First-principles data

According to DFT-r2SCAN, VPSe (space group Immm) has a maximum first-shell bond length around vanadium of 2.804 Å. According to DFT-PBEsol, Ta5VCo10 (space group Immm) (-1.5% biaxial strain in the (001) plane) has a maximum first-shell bond length around vanadium of 2.555 Å and a strain along the (001) plane normal of 1.639 %. According to DFT-r2SCAN, CPV$_{3}$ (space group Cmcm, orthorhombic) ((001)-plane biaxial strain: +0.5%) has a maximum first-shell bond length around vanadium of 2.077 Å and a strain along the (001) plane normal of -0.405 %. According to DFT-r2SCAN, Bi$_{3}$O$_{16}$SbV$_{4}$ (space group P2, monoclinic) ((100)-plane biaxial strain: +1.6%) has a maximum first-shell bond length around vanadium of 1.818 Å and a strain along the (100) plane normal of -1.169 %. At the DFT-r2SCAN level, α-CV$_{2}$ (under an applied pressure of 2.5 GPa) shows a maximum first-shell bond length around vanadium of 2.031 Å and a relative volume variation of -0.945 %. At the DFT-r2SCAN level, Co$_{7}$V$_{3}$ (space group C2/m, monoclinic) ((100)-plane biaxial strain: +0.5%) shows a maximum first-shell bond length around vanadium of 2.729 Å and a strain along the (100) plane normal of -0.378 %.